DFT results

CaMg3Si4O12 [C2, No. 5]
functional: r²SCAN
largest longitudinal e: 0.35 C/m²
largest longitudinal d: 2.2 pC/N
largest shear d: 3.4 pC/N
size of hydrostatic d: 1.4 pC/N
largest longitudinal g: 32.8 mV m/N
largest thickness coupling k2: 1.1 %

InSe3 [P1]
functional: r²SCAN+rVV10 and r²SCAN
largest longitudinal e: 0.39 C/m²
largest longitudinal d: 14.3 pC/N
largest shear d: 37.2 pC/N
size of hydrostatic d: 6.0 pC/N
largest longitudinal g: 146 mV m/N
largest thickness coupling k2: 4.7 %

BaAu2SnSe4 [C2221, No. 20]
functional: r²SCAN+rVV10 and r²SCAN
largest longitudinal e: 0.02 C/m²
largest longitudinal d: 1.0 pC/N
largest shear d: 5.9 pC/N
size of hydrostatic d: 0.0 pC/N
largest longitudinal g: 8.2 mV m/N
largest thickness coupling k2: 0.0 %

51R-silicon carbide [R3m, No. 160]
functional: r²SCAN
largest longitudinal e: 0.11 C/m²
largest longitudinal d: 0.2 pC/N
largest shear d: 0.2 pC/N
size of hydrostatic d: 0.1 pC/N
largest longitudinal g: 2.2 mV m/N
largest thickness coupling k2: 0.0 %

Gd3MnAlS7 [P63, No. 173]
functional: r²SCAN and HSE06
largest longitudinal e: 1.21 C/m²
largest longitudinal d: 17.6 pC/N
largest shear d: 17.4 pC/N
size of hydrostatic d: 7.7 pC/N
largest longitudinal g: 103 mV m/N
largest thickness coupling k2: 9.4 %

Cu3Fe4V6O24 [P1, No. 1]
functional: r²SCAN+U and HSE06
largest longitudinal e: 0.30 C/m²
largest longitudinal d: 3.3 pC/N
largest shear d: 5.5 pC/N
size of hydrostatic d: 0.5 pC/N
largest longitudinal g: 21.4 mV m/N
largest thickness coupling k2: 0.4 %

AgAlP2S6 [Fdd2, No. 43]
functional: r²SCAN
largest longitudinal e: 0.21 C/m²
largest longitudinal d: 5.7 pC/N
size of hydrostatic d: 2.4 pC/N
largest longitudinal g: 63.6 mV m/N
largest thickness coupling k2: 0.8 %
largest shear thickness coupling k2: 1.2 %

titanium disulfide [P63mc, No. 186]
functional: r²SCAN+rVV10 and r²SCAN
largest longitudinal e: 0.14 C/m²
largest longitudinal d: 3.5 pC/N
largest shear d: 3.3 pC/N
size of hydrostatic d: 3.7 pC/N
largest longitudinal g: 56.8 mV m/N
largest thickness coupling k2: 0.8 %